Computed values

At the HSE06 level, Hf on Al's site next to Hf on Al's site in rhombohedral LaAlO3 [R-3c] (remark: the host may rearrange around Hf_Al–Hf_Al(-1)) shows a binding energy Eb (isolated defects minus complex) for (Hf_Al-Hf_Al)⁻¹ formed from Hf_Al⁺¹ + Hf_Al⁺¹ + 3 e⁻ of 0.98 eV.

At the HSE06 level, Ti on Mo's site next to interstitial H in 2H-MoS2 [P63/mmc] shows a binding energy Eb (isolated defects minus complex) for EF at the VBM of 0.58 eV, a binding energy Eb (isolated defects minus complex) for EF at midgap of 1.14 eV and a binding energy Eb (isolated defects minus complex) for EF at the CBM of 0.53 eV.

At the HSE06 level, Ta on W's site next to interstitial H in 2H-WS2 [P63/mmc] shows a binding energy Eb (isolated defects minus complex) for EF at the CBM of -0.08 eV.

At the HSE06 level, Al on Si's site next to B on C's site in 4H-SiC [P63mc] shows a binding energy Eb (isolated defects minus complex) for (Al_Si-B_C)⁺⁴ formed from Al_Si⁰ + B_C⁺¹ + 3 h⁺ of 1.29 eV, a binding energy Eb (isolated defects minus complex) for (Al_Si-B_C)⁰ formed from Al_Si⁰ + B_C⁰ of 1.06 eV, a binding energy Eb (isolated defects minus complex) for (Al_Si-B_C)⁻¹ formed from Al_Si⁻¹ + B_C⁰ of 0.29 eV and a binding energy Eb (isolated defects minus complex) for (Al_Si-B_C)⁻² formed from Al_Si⁻¹ + B_C⁻¹ of -1.02 eV.

According to HSE06, a complex of the O self-interstitial and a Nb-for-Hf substitution in baddeleyite-type hafnium dioxide has a binding energy Eb (isolated defects minus complex) for EF at midgap of 0.67 eV and a binding energy Eb (isolated defects minus complex) for neutral defects of 1.20 eV.

According to r2SCAN, a complex of a missing O atom and a Si-for-Al substitution in theta-aluminium oxide (remark: Si_Al–v_O(+3) is lower with its parts further apart) has a binding energy Eb (isolated defects minus complex) for (Si_Al-V_O)⁺³ formed from Si_Al⁺¹ + V_O⁺² of -1.17 eV.

At the HSE06 level, a complex of a C-for-O substitution and an Al-for-Si substitution in alpha-quartz silicon(IV) oxide (remark: Al_Si–C_O(-3) is lower with its parts further apart; Al_Si–C_O(-3) may not be converged) shows a binding energy Eb (isolated defects minus complex) for (Al_Si-C_O)⁻³ formed from Al_Si⁻¹ + C_O⁻² of -2.17 eV.

At the HSE06 level, a complex of a Sr-for-Zr substitution and a N-for-O substitution in monoclinic zirconium oxide shows a binding energy Eb (isolated defects minus complex) for (N_O-Sr_Zr)⁺³ formed from N_O⁺⁴ + Sr_Zr⁻¹ of 2.56 eV, a binding energy Eb (isolated defects minus complex) for (N_O-Sr_Zr)⁺² formed from N_O⁺⁴ + Sr_Zr⁻² of 2.37 eV, a binding energy Eb (isolated defects minus complex) for (N_O-Sr_Zr)⁻¹ formed from N_O⁺¹ + Sr_Zr⁻² of 0.98 eV and a binding energy Eb (isolated defects minus complex) for (N_O-Sr_Zr)⁻³ formed from N_O⁻¹ + Sr_Zr⁻² of -0.67 eV.